DFT results

gaseous Ir(PH3)⁻, triplet, anion of: (phosphine)iridium by ωB97X-D3(BJ) (remark: a ground state's spin is unsure) → Ir-P distance 2.121 Å